Within r²SCAN, SrAuCdGe2 (I-4m2) is found to have a mass density of 8.069 g/cc, a mean nearest-neighbour distance of 2.761 Å, a lattice parameter along the a axis of 4.479 Å, a cell length c of 11.12 Å and a mean distance d_avg of the 16 nearest atoms from the Sr site of 3.486 Å.
Within r2SCAN+D3(BJ), PdS2Br6 (P-1) is found to have a mass density of 4.181 g/cc, a mean nearest-neighbour distance of 2.278 Å, a lattice parameter along the a axis of 4.374 Å, a length of lattice vector b of 7.202 Å, a cell length c of 8.632 Å and a mean distance d_avg of the 3 nearest atoms from the S site of 2.243 Å.
CoPdS3 (R3c) was studied in r²SCAN, where its mass density equals 5.487 g/cc, its mean nearest-neighbour distance equals 2.285 Å, its lattice parameter along the a axis equals 5.921 Å, its cell length c equals 15.64 Å and its mean distance d_avg of the 4 nearest atoms from the S site equals 2.349 Å.
Mg2As2O7 (P-1) was studied in GGA-PBEsol, where its mass density equals 3.919 g/cc, its mean nearest-neighbour distance equals 1.754 Å, its lattice parameter along the a axis equals 4.822 Å, its length of lattice vector b equals 5.425 Å, its cell length c equals 10.70 Å and its mean distance d_avg of the 4 nearest atoms from the As site equals 1.716 Å. When Mg2As2O7 (thortveitite type, C2/m) is measured, the density is 3.982 g/cm³ (directly measured density).
CoBiO3 (Pm-3m) was studied in r²SCAN, where its mass density equals 9.847 g/cc, its mean nearest-neighbour distance equals 2.037 Å, its lattice parameter along the a axis equals 3.763 Å and its mean distance d_avg of the 6 nearest atoms from the Co site equals 1.881 Å.
Pt5Ni3 (I-4m2) was studied in GGA-PBEsol, where its mass density equals 17.77 g/cc, its mean nearest-neighbour distance equals 2.639 Å, its lattice parameter along the a axis equals 3.765 Å, its cell length c equals 15.18 Å and its mean distance d_avg of the 12 nearest atoms from the Pt site equals 2.675 Å.
Within HSE06+D3, ordered MoS0.5Se1.5 (Cm) is found to have a mass density of 6.562 g/cc and a mean nearest-neighbour distance of 2.466 Å.
Al5Ni4 (I4/mmm) was studied in r²SCAN, where its mass density equals 5.489 g/cc, its mean nearest-neighbour distance equals 2.493 Å, its lattice parameter along the a axis equals 7.649 Å, its cell length c equals 3.823 Å and its mean distance d_avg of the 12 nearest atoms from the Al site equals 2.596 Å.